Calculated properties

RPBE on rescaled r2SCAN geometries gives a free-standing 0.57 nm diameter [110] nanowire of OsAl (Pm-3m) (8 atoms per repeat, as Al4Os4) (remark: partly reconstructed from the ideal cut) an electronic DOS per atom at the Fermi energy (smearing applied, Fermi energy in the bandgap) of 0.263 states/(eV atom).